Computed values

Task: estimate the rev-vdW-DF2 result for the reaction CH3* → CH2* + H* on Si-terminated C54-TiSi2(111) precovered with 10.3 CH3 per nm² (surface cell area 1.36 nm²) (remark: the layer has a lower arrangement that the search missed; the surface itself rearranges; counts from the reactant's rearranged layer; may include a further rebuilding of the surface).
Answer: C-H separation at the saddle point for the dissociating bond 1.73 angstrom, ν_imag of the transition state (magnitude, slab frozen) 494 cm⁻¹, net Bader charge on the adsorbate in the activated complex -1.51 e and ZPVE correction to the forward barrier height -0.12 eV